Simulation summary

When ZrTiSi4 [Amm2] (+2.4% biaxial strain in the (001) plane) is calculated with DFT-LDA, the DOS within ~0.2 eV of E_F is 0.271 states/eV per atom. When NaMnP [No. 129] is calculated with PET-OMat-S (machine-learned potential), the mean atomic volume is 16.7 Å^3/atom. When SnSi2O6 [No. 21] (on the lattice of GeSi2O6) is calculated with GGA-PBE, the CBM effective mass is 0.69 mₑ. We ran GGA-PBE on 1T-NbSe2 and found that its DOS within ~0.2 eV of E_F is 0.639 states/eV per atom and its average Fermi velocity is 4.338 10⁵ m/s. When Sc3InAlN5 [No. 107] is calculated with GGA-PBE, the CBM effective mass is 0.25 mₑ. We ran GGA-PBEsol on Mg5ZnO6 [No. 65] (-1% biaxial strain in the (001) plane) and found that its lattice parameter a is 4.179 Å, its b-axis lattice constant is 12.54 Å, its c-axis lattice parameter is 4.252 Å, its density is 4.217 g/cm^3, its mean nearest-neighbour (NN) spacing is 2.081 Å and its minimum first-shell distance around Zn is 2.090 Å. We ran GGA-PBEsol on a freestanding sheet of W2MoTe2SSe3 (remark: doubtful) and found that its EA is 3.66 eV. When LaGe2TaO8 [No. 119] (on the lattice of LaSi2TaO8) is calculated with GGA-PBE, the static dielectric constant is 15.3. We ran GGA-PBEsol on Ba3HfZr2O9 [Cmmm] (on the lattice of Pb3HfZr2O9) and found that its theoretical E_g is 3.24 eV. When Mo [No. 225] is calculated with rVV10 (remark: doubtful: the cell is unstable against strain in DFT), the elastic tensor component C11 is 104.0 GPa, the elastic tensor component C12 is 299.1 GPa and the elastic tensor component C44 is -17.22 GPa. We ran r²SCAN on Na2GaAlO4 [No. 164] (remark: doubtful: it includes the strain energy of another functional's geometry) and found that its ΔH_f is -2.05 eV atom⁻¹. When Hf4SSe6Te [No. 156] (-3% uniaxial strain along [1-100]) is calculated with PBE+D3(BJ), the mean atomic volume is 23.9 Å^3/atom. We ran GGA-PBE on Fe4Co3Pd [No. 229] (+3% uniaxial strain along [111]) and found that its magnetic moment per atom is 2.08 Bohr magnetons per atom. We ran r2SCAN+D3(BJ) on NbPtSe2Te2 [No. 6] and found that its mean atomic volume is 24.4 Å^3/atom. When Al4PAs2Sb [No. 121] is calculated with PET-OMAD-S (machine-learned potential), the ΔH_f is -0.37 eV atom⁻¹. When chalcopyrite CuInTe2 is calculated with GGA-PBE, the density is 5.748 g/cm^3, the mean nearest-neighbour (NN) spacing is 2.673 Å, the lattice parameter a is 6.297 Å, the c-axis lattice parameter is 12.64 Å and the mean distance between the indium site and the 4 closest atoms is 2.859 Å. As measured, it has a density of 6.1 g/cm³ (chalcopyrite) and a = 6.179, c = 12.36 Å (tetragonal). When Co2ReGa [No. 225] is calculated with MS2, the magnetic moment per atom is 0.95 Bohr magnetons per atom. We ran SevenNet-l3i5 (machine-learned potential) on LaYAl2O6 [No. 6] and found that its ΔH_f is -3.05 eV atom⁻¹. We ran HSE on Cu2InAlO4 [No. 164] and found that its theoretical E_g is 1.94 eV. We ran rVV10 on Hf3TaN4 [R-3m] and found that its DOS within ~0.2 eV of E_F is 0.349 states/eV per atom. We ran GGA-PBE on a freestanding sheet of SnSe and found that its valence band maximum below the vacuum level is 4.38 eV. We ran GGA-PBEsol on WCr7 [No. 10] and found that its mean atomic volume is 11.8 Å^3/atom. We ran GGA-PBEsol on B2 AlPd (+1.6% uniaxial strain along [110]) and found that its density is 7.823 g/cm^3, its mean nearest-neighbour (NN) spacing is 2.626 Å, its minimum first-shell distance around Pd is 2.626 Å, its longest Pd bond length in the first coordination shell is 2.654 Å and its ⟨ε_⊥⟩ is -0.527 %. When unstrained AlPd (cubic, Pm-3m) is measured, the density is 7.812 g/cm³ (phase stable above 1128 K, X-ray). We ran GGA-PBE on HfTi2N3 [No. 139] and found that its DOS within ~0.2 eV of E_F is 0.384 states/eV per atom.